{"formula": "Ta2VN3", "sg": "P-6", "xc": "SCAN", "remark": "doubtful: it includes the strain energy of another functional's geometry", "formation energy [eV/atom]": -1.23}
{"formula": "Ge3Sb2S3Te3", "sg": "Cm, monoclinic", "case": "+0.75% equibiaxial strain in (100)", "xc": "LDA", "calculated smallest direct gap [eV]": 0.558}
{"formula": "NaGdO2", "sg": "I41/amd", "case": "+3% biaxial strain in the (001) plane, other dimensions held", "xc": "PET-OMat-S (machine-learned potential)", "remark": "without LO-TO splitting", "highest zone-center phonon frequency [cm-1]": 392}
{"formula": "SnSi3C2Ge2", "sg": "Pmm2, orthorhombic", "case": "+2.4% equibiaxial strain in (001)", "xc": "PBEsol", "volume [Å³/atom]": 16.8}
{"formula": "β-Mg2P2O7", "sg": "C2/m", "case": "-0.8% biaxial strain in the (001) plane", "xc": "PBEsol", "calculated band gap [eV]": 5.53}
{"formula": "intermetallic La2CuAl", "sg": "P4/mmm, tetragonal", "case": "uniaxially strained by -1% along [001]", "xc": "PET-OMAD-S (machine-learned potential)", "remark": "doubtful: it relaxed to a cell whose proportions differ from the given one's by over 8%", "volume [Å³/atom]": 24.0}
{"formula": "24R-SiC", "case": "+2.4% equibiaxial strain in (0001)", "xc": "LDA", "strain normal to the (0001) plane [%]": -0.484}
{"formula": "yttrium scandium indium nitride YScInN3", "sg": "I4mm, tetragonal", "xc": "PBEsol", "volume [Å³/atom]": 12.7}
{"formula": "rock-salt SrS", "sg": "Fm-3m, cubic", "case": "at 6 gigapascals", "xc": "r²SCAN", "hole mass (harmonic mean over directions) [m_e]": 0.519, "melting point [K]": 3374, "observed": "SrS (cubic, Fm-3m) at ambient pressure: melting point = 2226 °C"}
{"formula": "barium nickel germanide Ba2Ni5Ge4", "sg": "C2/m, monoclinic", "xc": "PBEsol", "volume [Å³/atom]": 18.6}
{"formula": "Ge2BiGaTe5", "sg": "R3m, rhombohedral", "xc": "rev-vdW-DF2", "density of states within about 0.2 eV of the Fermi level [states/eV per atom]": 0.315}
{"formula": "CoPtNi2Al4", "sg": "I4/mmm", "xc": "revPBE", "density of states within about 0.2 eV of the Fermi level [states/eV per atom]": 0.474, "spin polarisation near the Fermi level [%]": -20.22, "largest spin moment on one atom [μB]": 0.875}